Calculated properties

PBE run on TiRe (space group Cmmm), (010) face, 13.7 Å thick finished: density of states within about 0.2 eV of the Fermi level = 1.179 states/eV per atom
WC run on ordered Si₀.₅Ge₀.₅ (space group P2₁), neutral vacant Ge site (site 5 of 8), 32-atom simulation cell, Ge-rich chemical potentials (remark: doubtful: it includes the strain energy of another functional's geometry) finished: defect formation energy = 2.66 eV
PBEsol run on ZnInGaTe₄ (space group C2) finished: mean distance from Ga to its 4 nearest neighbours = 2.641 Å
PBE run on NaAlGe (space group P4/nmm), Ge-site Sn, site fraction 1/8 finished: density of states within about 0.4 eV of the Fermi level = 0.174 states/eV per atom
WC run on Ni, (0001) film, about 8 Å thick, with Cu for the outermost Ni finished: density of states within about 0.2 eV of the Fermi level = 1.127 states/eV per atom, spin polarisation near the Fermi level = -66.20 %, largest spin moment on one atom = 0.527 μB
PBEsol run on Li₃AgPCl (space group R3m), (112̄0) face, 7.1 Å thick finished: mean distance to the nearest neighbour = 2.405 Å, distance between the film's outermost nuclei = 6.554 Å, shortest distance between two atoms = 2.329 Å
LDA run on Ba2TiRuO6 (space group P4/mmm) finished: density of states within about 0.4 eV of the Fermi level = 0.371 states/eV per atom, shear modulus (Hill average) = 118.2 GPa, Young's modulus (Hill average) = 297.2 GPa, elastic constant C11 = 349.0 GPa, elastic constant C12 = 124.5 GPa, elastic constant C13 = 126.1 GPa
r2SCAN run on GeSi2C2Sn (space group Cm), (010) surface, 6.9 Å film finished: electron affinity = 4.56 eV